Simulation summary

Rh2PtCuAl8 [C222], Pd substituting for Cu, 1 in 4; HISS; electronic density of states near the Fermi level (within about 0.4 eV): 0.308 states/eV per atom
(11-20) SnZrBr₆ surface [R-3], film 17.1 angstroms in thickness; DFT (LDA) (remark: doubtful: it includes the strain energy of another functional's geometry); surface energy γ: 0.28 J/m²
Sc₅RhIn₄ [P4/mmm]; DFT (r2SCAN); volume per atom: 21.2 Å³ per atom
(11-20) Hf₂AsP surface [R3m], film 9.1 angstroms in thickness; r2SCAN+SOC; work function Φ: 4.06 eV
Ag4Sn [I4/m], (101) surface, 7.1 Å film; r2SCAN+D3(BJ)+SOC; work function Φ: 4.36 eV
YTi2Ga2 [I4/mmm]; HISS; calculated E_gap: 0.00 eV
IrPdSi [F-43m], neutral Ir-on-Si antisite, 48-atom cell; DFT (PBEsol); electronic density of states near the Fermi level (within about 0.4 eV): 0.421 states/eV per atom
(110) Sr₂MgAu surface [P4/mmm], film 8.1 angstroms in thickness; hybrid DFT (HSE06); work function Φ: 2.57 eV